r²SCAN predicts that BePdS2 [P42/mmc, No. 131] has a m_e* of 0.28 m_0.
r²SCAN+rVV10 gives BiHgI5 [P4/n] a m_e* of 0.28 m_0.
r²SCAN+rVV10 gives ClGaTe [Pnnm, No. 58] a m_e* of 0.47 m_0.
r²SCAN+rVV10 predicts that Cl6In2Zr [P-31m, No. 162] has a m_e* of 5.59 m_0.
r²SCAN gives MgMnSSe [Pna21, No. 33] a m_e* of 2.05 m_0.
r²SCAN+U gives double perovskite La2FeCrO6 [R-3] a m_e* of 4.42 m_0.
r²SCAN+rVV10 predicts that GaInSe2 [R3m, No. 160] has a m_e* of 0.14 m_0.
r²SCAN predicts that Nb2O7Sn2 [Fd-3m, No. 227] has a m_e* of 1.11 m_0.